Task: estimate the r2SCAN+rVV10 result for a Cl atom (bonded to Al; accepting an H bond from O; one of 2 alike) of intact adsorbed AlCl3 on amorphous InGaZnO₄ with 6.9 OH groups/nm² (0.86 nm⁻² coverage) (remark: one small patch, and a learned potential made the glass; the surface is metastable, as it has a lower form; a bond of the surface opens).
Answer: Cl-Al bond distance 2.14 Å, H···acceptor distance of the hydrogen bond accepted from O 2.36 Å and vertical distance above the highest heavy atom of the adsorbate-free surface 2.2 Å

Task: estimate the r2SCAN+rVV10 result for a Cl atom (bonded to Al; one of 3 alike) of intact adsorbed AlCl3 on a-Si₃N₄ surface at coverages of 4.3 nm⁻² for NH₂ and 4.3 nm⁻² for NH (0.86 nm⁻² coverage) (remark: one small patch, and a learned potential made the glass; the surface is metastable, as it has a lower form).
Answer: Cl-Al bond distance 2.14 Å and vertical distance above the highest heavy atom of the adsorbate-free surface 1.3 Å